DFT results

Task: estimate the PBEsol result for the N_S defect in trigonal Ba3SSe2 [P-3m1] (1-in-4 replacement).
Answer: net magnetic moment of the simulation cell (spin only) 0.999 μ_B and maximum site-projected spin moment 0.554 μ_B